| crystal | space group | system | method | remark | total spin moment ms of the cell [Bohr magnetons] | largest single-site spin moment (m_max) [Bohr magnetons] |
|---|---|---|---|---|---|---|
| NbLaCa2O6 | #7 | hafnium on the niobium site (Hf(Nb)), 1 out of 4 | EV93 | - | 1 | 0.118 |
| BiCa2SbO6 | #148 | tungsten on the antimony site (W(Sb)), 1 out of 4 | optB88-vdW | - | 0.998 | 0.591 |
| 3R-GaSe | - | vanadium on the selenium site (site 2 of 2), 1 out of 14 | rVV10 | doubtful: the run may have ended in a false, metastable or unconverged electronic or spin state | 1 | 1.510 |
| Zn2CdS3 | #157 | arsenic on the sulfur site (As(S)) (next to 2 Cd and 2 Zn), 1 out of 18 | PBEsol | doubtful: the moment doesn't fit the electron count, so bands are partly filled on this k-mesh | 0.749 | 0.186 |
| NbBiBa2O6 | #87 | neutral niobium-on-bismuth antisite (Nb(Bi)), supercell size: 40 atoms | r2SCAN+D3(BJ) | - | 2 | 0.759 |
| GaYI4 | #12 | neutral yttrium-on-gallium antisite (Y(Ga)), supercell size: 36 atoms | r2SCAN+rVV10 | doubtful | 0.000 | 0.000 |
| GaB2P2Sb | #156 | neutral boron self-interstitial (B(i)), supercell size: 24 atoms | HSE06 | doubtful: a missing or small moment may come from starting with too little spin, or none | 0.250 | 0.035 |
| CrPSe4 | #2 | neutral lithium in an interstitial position (Li(i)), supercell size: 36 atoms | TASK | - | 19 | 3.677 |